DFT results

Mg4Pd2Ag3 (P-3m1) was studied in r²SCAN, where its electronic density of states at the Fermi level N(E_F) equals 0.33 per eV per atom.
Within r²SCAN, FeCo4Ni8 (C2/m) is found to have an electronic density of states at the Fermi level N(E_F) of 0.82 per eV per atom.
Within r²SCAN, CaMgZn (Pnma) is found to have an electronic density of states at the Fermi level N(E_F) of 0.54 per eV per atom.
Within r²SCAN, TaNb2Fe (I4/mmm) is found to have an electronic density of states at the Fermi level N(E_F) of 0.71 per eV per atom.
Within r²SCAN, MoRu7 (P-6m2) is found to have an electronic density of states at the Fermi level N(E_F) of 0.75 per eV per atom.
Within r2SCAN+rVV10, rock salt LaS is found to have an electronic density of states at the Fermi level N(E_F) of 0.57 per eV per atom.
Y3Te2Se2 (C2/m) was studied in r2SCAN+rVV10, where its electronic density of states at the Fermi level N(E_F) equals 0.28 per eV per atom.
NaZn13-type LaCu13 was studied in r²SCAN, where its electronic density of states at the Fermi level N(E_F) equals 0.32 per eV per atom.
Within r²SCAN, Ba3Au2Sn2 (C2/m) is found to have an electronic density of states at the Fermi level N(E_F) of 0.56 per eV per atom.
BaLa2Si6 (P6/mmm) was studied in r²SCAN, where its electronic density of states at the Fermi level N(E_F) equals 0.58 per eV per atom.
Ta6MnRu5 (Immm) was studied in r²SCAN, where its electronic density of states at the Fermi level N(E_F) equals 0.66 per eV per atom.
Within r²SCAN, Sc4AuC2Sb (P-6m2) is found to have an electronic density of states at the Fermi level N(E_F) of 0.36 per eV per atom.